First-principles data

r2SCAN+rVV10 predicts that ZnMnAl4Se8 (P-4) (at 300 K) has a frequency at which the normalised accumulated lattice thermal conductivity for 100 nm crystallites reaches 50% of 51 cm-1 and a frequency at which the normalised accumulated lattice thermal conductivity for 100 nm crystallites reaches 90% of 110 cm-1.

r2SCAN+rVV10 gives Ag3NbSe4 (P-43m, no. 215) (at 300 kelvin) a frequency at which the normalised accumulated lattice thermal conductivity for 100 nm crystallites reaches 50% of 26 cm-1 and a frequency at which the normalised accumulated lattice thermal conductivity for 100 nm crystallites reaches 90% of 53 cm-1.

r²SCAN gives NaP2 (C2/m, no. 12) (at 600 kelvin) a frequency at which the normalised accumulated lattice thermal conductivity for 100 nm crystallites reaches 50% of 88 cm-1 and a frequency at which the normalised accumulated lattice thermal conductivity for 100 nm crystallites reaches 90% of 453 cm-1.

r2SCAN+rVV10 gives K2CuTaSe4 (Fddd, no. 70) (at 300 kelvin) a frequency at which the normalised accumulated lattice thermal conductivity for 100 nm crystallites reaches 50% of 34 cm-1 and a frequency at which the normalised accumulated lattice thermal conductivity for 100 nm crystallites reaches 90% of 73 cm-1.